Rb5CoTeO2 (P4/mmm), Ca substituting for Rb (10-fold site), 1 in 20 by HSE -> highest spin magnetic moment among all atomic sites 1.954 Bohr magnetons
Ba2Rh3PdSb4 (C222, No. 21) by r2SCAN+D3(BJ)-ATM -> density of states N(E) averaged over approximately EF ± 0.4 eV 0.599 states/eV per atom
B4P3As (P3m1, No. 156) by r²SCAN -> heat of formation -0.4 eV atom⁻¹
TaPt (Pmma, No. 51) by PET-OMat-S (machine-learned potential) -> volume per atom 16 A^3/atom
Rh3Sn7 (Im-3m, No. 229), neutral Rh vacancy, 40-atom host supercell by r²SCAN -> average displacement of first-nearest-neighbor atoms away from the defect site -0.039 Å, largest displacement of a host atom 0.055 Å
Sn3SeTe2 (P-3m1, No. 164), P replacing Se, 1/4 substitution by r²SCAN (remark: doubtful) -> substitution energy E_sub 1.0 eV
MgZrSb, (001) film, ca. 7 Å thick, in the ordered crystal's own setting by GGA-PBEsol -> electron work function 3.6 eV
Ga2AlP2Sb (Fmmm) by GGA-PBEsol -> density of states N(E) averaged over approximately EF ± 0.4 eV 0.479 states/eV per atom
AuCu5Zn2 (Pbam, No. 55), neutral Cu vacancy (site 2 of 3), 32-atom supercell, referenced to the pure elements by HSE (remark: doubtful: it includes the strain energy of another functional's geometry) -> defect formation enthalpy ΔHf 0.7 eV
La2Zn4SnGe3 (P-4m2, No. 115), neutral Sn-on-Ge antisite (4-fold site), 30-atom supercell, referenced to the pure elements by r2SCAN+SOC -> defect formation enthalpy ΔHf 0.2 eV
In4AlP4Sb (Imm2, No. 44), neutral Sb-on-P antisite (site 4 of 4), 30-atom host supercell by r²SCAN -> average displacement of first-nearest-neighbor atoms away from the defect site 0.189 Å, largest displacement of a host atom 0.198 Å
Ca3Mg2Al7 (C2/m), (100) surface, 13.8 Å film by HSE -> density of states N(E) averaged over approximately EF ± 0.2 eV 0.351 states/eV per atom
GdHg, (110) film, ~13 Å thick, outermost Gd replaced by Lu by GGA-PBEsol -> net magnetization 2.2 μB per atom
SrSbS2I (P21/m, No. 11), (110)-oriented surface, 8.4 Å thick film by GGA-PBEsol -> electron affinity χ 3.9 eV
BaAg12 (C2/m, No. 12), neutral Ag vacancy (site 1 of 3), 26-site supercell, μ_Ba at the Ba-rich limit by PET-OMAD-S (machine-learned potential) -> defect formation enthalpy ΔHf 0.9 eV
In5NP2Sb2 (R3m), (11-20) surface, 4.2 Å film by HSE -> ionization potential (IP) 5.6 eV
SrSn2Te3 (Pmc21, No. 26), (110)-oriented surface, 8.0 Å thick film by MACE-MPA-0 (machine-learned potential) -> γ_surf 0.2 J m-2
SnGe3Si12 (P1), neutral Si vacancy (site 2 of 12), 48-atom cell by GGA-PBEsol -> average displacement of first-nearest-neighbor atoms away from the defect site -0.480 Å, largest displacement of a host atom 1.247 Å
Ba3SrPo4 (Pm-3m, No. 221) by r²SCAN -> heat of formation -1.8 eV atom⁻¹
Hf8Si (I4/mmm, No. 139), (100)-oriented surface, 18.6 Å thick film by r2SCAN+SOC (remark: doubtful: it includes the strain energy of another functional's geometry) -> γ_surf 2.1 J m-2
YIrPtSi2 (P4/nmm, No. 129) by PET-MAD-S 1.6 (machine-learned potential) (remark: without LO-TO splitting) -> maximum zone-center phonon frequency (no LO-TO splitting) 417 cm⁻¹
AuAsTe4 (C2/m, No. 12), neutral Te self-interstitial, 36-atom supercell, referenced to the pure elements by HSE (remark: doubtful: it includes the strain energy of another functional's geometry) -> defect formation enthalpy ΔHf 1.6 eV
SrRu2BGe2 (P4/mmm, No. 123), K replacing Sr, 1/4 substitution by r²SCAN -> unit-cell parameter a 4.172 Å, lattice parameter c 5.720 Å, mean distance between the dopant and its 2 nearest neighbours 2.834 Å, change in average atomic volume 0.359 %
YRu2Ga2C (P4/mmm, No. 123), Ag replacing Ru, 1/8 substitution by r2SCAN+rVV10 -> substitution energy E_sub 2.7 eV